DFT results

r²SCAN+rVV10 gives trigonal KNaCu₆S₄ (No. 164) an incompressibility of 26 GPa.
r²SCAN+rVV10 predicts that monoclinic OsIrGeAs₃ (No. 6) has an incompressibility of 178 GPa.
r²SCAN gives orthorhombic K₂Ag₂Au (No. 71) an incompressibility of 29 GPa.
r²SCAN+rVV10 predicts that rhombohedral LiBeSb (No. 160) has an incompressibility of 59 GPa.
r²SCAN gives cubic HfCu₃ (No. 225) an incompressibility of 154 GPa.
r²SCAN predicts that orthorhombic Cs₃Fe₄Co₂As₆ (No. 71) has an incompressibility of 34 GPa.
r²SCAN+U gives orthorhombic Ba₄SrFeSb₂O₁₂ (No. 42) an incompressibility of 88 GPa.
r²SCAN+rVV10 gives orthorhombic Rb₃Li₄Mg₄H₅F₁₀ (No. 65) an incompressibility of 60 GPa.
r²SCAN+U+rVV10 predicts that orthorhombic VOF₂ (vanadium oxydifluoride) (No. 63) has an incompressibility of 50 GPa.
r²SCAN+rVV10 predicts that SrCa3Al2Ge2O12 (P-4m2) has an incompressibility of 191 GPa.
r²SCAN+D4 gives orthorhombic RaHg₂Po₃ (No. 63) an incompressibility of 24 GPa.
r²SCAN predicts that orthorhombic TlAgZn₂As₂Se₄S₂ (No. 23) has an incompressibility of 33 GPa.
r²SCAN+rVV10 predicts that Hf2Te3 (R-3) has an incompressibility of 62 GPa.
r²SCAN predicts that cubic nickel diphosphide (No. 205) has an incompressibility of 157 GPa.
r²SCAN gives cubic Na₄Al₄Ge₁₂Si₇ (No. 217) an incompressibility of 66 GPa.
GGA-PBEsol predicts that orthorhombic WSi₂ (tungsten disilicide) (No. 21) has an incompressibility of 233 GPa. Experimentally, WSi2 (I4/mmm) has a bulk modulus of 222 GPa.